Simulation summary

Calculations on CdCu2SSe3Si (Cm, no. 8) (uniaxial [100] strain of +0.8%) with PBE0 yield a minimum optical phonon frequency ω_min at the Γ point (imaginary modes negative) of 51.96 1/cm.
Calculations on IrNiVW (Pmmm, no. 47) with DFT-PBEsol yield a V/N of 13.1 A^3/atom.